MgI<sub>2</sub>, 2D sheet, +0.8% uniaxial strain in its plane, at right angles to a shortest lattice vector / HSE06@PBE / electron affinity: 2.37 eV
ordered GeS<sub>0.5</sub>Se<sub>0.5</sub>, 2D sheet / DFT-LDA / electron affinity: 3.55 eV
WSeTe, sheet, +1% biaxial strain in its plane / GGA-PBEsol (remark: doubtful) / electron affinity: 3.98 eV
Sn<sub>2</sub>ZrPtS<sub>4</sub>Se<sub>4</sub>, 2D sheet / r²SCAN / electron affinity: 5.38 eV
ordered BaSn<sub>0.5</sub>Ge<sub>0.5</sub>Se<sub>2</sub>, 2D sheet / vdW-DF-cx (remark: doubtful) / electron affinity: 2.26 eV
MoSe<sub>2</sub>, 2D sheet, -1% biaxial strain in its plane / GGA-PBEsol / electron affinity: 3.75 eV
GaS, 2D sheet / HSE06@PBE / electron affinity: 3.50 eV
GeInSbTe<sub>4</sub>, 2D sheet / GGA-PBEsol (remark: doubtful) / electron affinity: 4.86 eV
ordered Mo<sub>0.5</sub>W<sub>0.5</sub>S<sub>2</sub>, 2D sheet / optB86b-vdW / electron affinity: 4.20 eV
Hf<sub>3</sub>S<sub>4</sub>Se<sub>2</sub>, 2D sheet, +1% uniaxial strain in its plane, at right angles to a shortest lattice vector / DFT-LDA / electron affinity: 5.32 eV
InScSTe<sub>2</sub>, 2D sheet, -2% biaxial strain in its plane / GGA-PBEsol (remark: doubtful) / electron affinity: 4.60 eV
Pb3BiSb5Te12, sheet / GGA-PBEsol / electron affinity: 4.36 eV
Bi4S3Se3, sheet / HSE06@PBE / electron affinity: 4.33 eV
Tl<sub>4</sub>O<sub>3</sub>, 2D sheet, +2% biaxial strain in its plane / GGA-PBEsol / electron affinity: 3.66 eV
MoO<sub>3</sub>, 2D sheet, -1.5% biaxial strain in its plane / GGA-PBEsol / electron affinity: 7.00 eV
Bi2Te3, sheet / SCAN / electron affinity: 4.46 eV